Calculated properties

Task: estimate the DD-PBE0 on HSE06 geometries result for the Si<sub>Hf</sub>–Sc<sub>Hf</sub> center in hafnium dioxide (HfO<sub>2</sub>) [No. 29] (charge -2, spin 1/2, about C1 symmetry, nucleus: Hf with 7 O at 2.09 to 2.23 Å, 3.32 Å from the atom with the most spin) (remark: the electron may be partly the host's own; the isotropic part lacks core polarization).
Answer: A<sub>iso</sub>(¹⁷⁷Hf) 7.92 MHz and axial part (A∥ − A<sub>iso</sub>)/2 of the ¹⁷⁷Hf hyperfine tensor 0.62 MHz